r2SCAN meta-GGA run on As2 Mo1 Ni1 [P63/mmc] finished: density of states N(E) averaged over approximately E_F ± 0.4 eV = 0.394 states/eV per atom